First-principles data

## amorphous InGaZnO4 (cooled at 3 K/ps), O atom (bonded to 2 In and 1 Zn; 2.90 Å from the defect) at interstitial H (charge -1; as a hydroxyl; nearest metals In at 2.5 Å, Zn at 2.6 Å, In at 2.6 Å, Ga at 2.8 Å and Zn at 2.8 Å)
DFT (r2SCAN) results
remark: such values missed their lab check; a learned potential made the glass; it may ionize in a larger cell; metals trap two of the electrons, and in HSE06 such forms are almost never as stable as charge +1
¹⁷O quadrupolar coupling constant C_Q: 4.47 MHz
asymmetry parameter of the nuclear quadrupole interaction: 0.57